First-principles data

O vacancy plus H close to the interface between monoclinic-phase HfO2(001) and amorphous SiO2, depth in a-SiO2 = 0.6 Å, relative to interface 1
functional: HISS
remark: one site in one model; the passivant doesn't stay bonded at the defect; a nearby site is lower; a lower state of another sort isn't counted; includes a wider rearrangement of the stack; the same calculation in HSE06 missed its lab check
transition level above valence band of monoclinic HfO2 (+3/+1): 3.52 eV